formula	symmetry	case	theory	result
N1 Sc2 Ti1 Zn1	P4/mmm, tetragonal	-1.5% [001] uniaxial strain	vdW-DF-C09	average DOS within approximately ±0.2 eV of the Fermi level 0.536 states/eV per atom
Ba2 Pd1 Rh1 Sn4	Amm2, orthorhombic	at a pressure of 6 GPa	r²SCAN	distance from Sn to its farthest first-shell neighbor 3.148 Å; (V − V_0)/V_0 -8.642 %